First-principles data

compound, space group, system, functional, result
hexagonal LaCl3, P63/m, -, r²SCAN+rVV10, "lowest optical vibration at Γ 84 cm⁻¹; highest vibration at Γ, with the longitudinal shift 258 cm⁻¹; mean frequency of the polar vibrations 160 cm⁻¹"
orthorhombic Li2TlO2H, Amm2, -, hybrid DFT (HSE06), calculated least direct gap 1.84 eV
1T-Sc2CCl2, P-3m1, -, r²SCAN+rVV10, mean electron mass within the layers 0.44 mₑ
MoO3·H2O, P-1, -, hybrid DFT (HSE06), calculated least direct gap 4.77 eV
tetragonal BeSbBr4, P-42c, -, "r²SCAN+rVV10, for the best-conducting or the mean polarisation", energy of the lowest plasmon for the best-conducting or the mean polarisation 2.13 eV
monoclinic NaBe2BO3F2, Cc, -, r²SCAN+rVV10, "lowest optical vibration at Γ 50 cm⁻¹; highest vibration at Γ, with the longitudinal shift 1444 cm⁻¹"
BaGa2Si2O8, C2/c, -, DFT (r2SCAN), density 3.99 g/cm³; energy above competing phases 10 meV/atom; cohesive energy 5.84 eV/atom
half-Heusler TiPtGe, F-43m, temperature: 300, Boltzmann equation in PET-OMAD (on a structure that the potential relaxed and DFT didn't), free path beyond which half of the heat is carried at 300 K by the Boltzmann equation in a learned potential 134.4 nm
trigonal Hf2GaSr2N5, P3m1, -, hybrid DFT (HSE06), calculated band gap 1.53 eV
orthorhombic Os2LaB2, Fddd, -, r²SCAN+rVV10, formation energy -0.49 eV/atom
tetragonal ZrAg2SrF8, I4/mmm, -, DFT (r2SCAN), electronic permittivity by r2SCAN 2.64
orthorhombic CdLi2F4, Cmmm, -, "r²SCAN, of the electrons alone, at long wavelengths", refractive index 1.460; birefringence 0.026